DFT results

| Compound | System | Theory | Remark | d(Al–O) at the transition state for the bond being cleaved [Å] | TS imaginary mode frequency with a frozen slab (absolute value) [1/cm] | net adsorbate charge at the transition state from Bader analysis [e] | Zero-point energy contribution to the forward activation barrier [eV] |
|---|---|---|---|---|---|---|---|
| reaction Al(dmap)Cl* → AlCl* + dmap* on Al-terminated NiAl(100) | dmap: 1-dimethylamino-2-propoxide | rev-vdW-DF2 | DFT didn't follow the whole path | 2.63 | 124 | -1.40 | -0.04 |